DFT results

formula; space group; theory; average distance d_avg from Nb to the 5 nearest atoms [Å]
LiNb₃O₈; P2₁/c, no. 14; DFT-r2SCAN; 1.961